DFT results

With transition-state theory on r2SCAN+rVV10, we obtain for bis(ethylbenzene)molybdenum adsorbed on a full inhibitor layer of acetylacetone (enol) (bound by Hacac → C5H7O2* + ½ H2; 2.7 per nm²), less one molecule per cell, on bare W(110) surface (1.48 nm² cell, gas at 10 Pa) (remark: not checked against measurements; with estimated vibrations) a log10 of the equilibrium site occupancy (fraction of sites) by the intact molecule at 250 °C, neglecting reactions of -3.2.
Calculations on TiBr4 adsorbed on H-capped silicon (100)-(2×1) surface, one H on each atom of the dimers (1.18 nm² cell, gas at 10 Pa) with transition-state theory on r2SCAN+rVV10 (remark: not checked against measurements) yield a log10 of the equilibrium site occupancy (fraction of sites) by the intact molecule at 250 °C, neglecting reactions of -9.9.